formula & symmetry & system & method & remark & result \\
\hline
B19 VPt & - & uniaxially strained by +1.6% along [010] & optB88-vdW & - & average DOS within approximately ±0.2 eV of the Fermi level 1.077 states/eV per atom; average electron speed at the Fermi level 2.975 10⁵ m/s; strain-induced change in total energy 4.551 meV/atom; stress along the uniaxial loading direction (positive for tension) 6.282 GPa \\
Mg4YSc3Ir2 & Amm2 & -0.75% (010) biaxial strain & HSE06 & doubtful & average DOS within approximately ±0.2 eV of the Fermi level 0.312 states/eV per atom \\
NbRuSi & P-6m2 & +3% biaxial strain in the (10-10) plane & rev-vdW-DF2 & - & average DOS within approximately ±0.2 eV of the Fermi level 0.596 states/eV per atom; average electron speed at the Fermi level 4.762 10⁵ m/s; strain-induced change in total energy 28.24 meV/atom; average in-plane normal stress (+ tensile, − compressive) 9.282 GPa \\
ZrTi3O2S2 & P3m1 & fixed ZrTi3C2S2 cell & HSE06 & - & average DOS within approximately ±0.2 eV of the Fermi level 0.515 states/eV per atom \\
HfSi (hafnium monosilicide) & Cmcm & - & HSE06 & - & average DOS within approximately ±0.2 eV of the Fermi level 0.208 states/eV per atom \\
BaRuIrAs2 & I-4m2 & - & rev-vdW-DF2 & - & average DOS within approximately ±0.2 eV of the Fermi level 0.480 states/eV per atom \\
AgAuIn4 & P4/mmm & fixed NiAuIn4 cell & LDA & - & average DOS within approximately ±0.2 eV of the Fermi level 0.320 states/eV per atom \\
Sc2GeTe & P6_3/mmc & uniaxially strained by +1.2% along [11-20] & HSE06 & - & average DOS within approximately ±0.2 eV of the Fermi level 0.114 states/eV per atom; strain-induced change in total energy 1.077 meV/atom; stress along the uniaxial loading direction (positive for tension) 1.183 GPa \\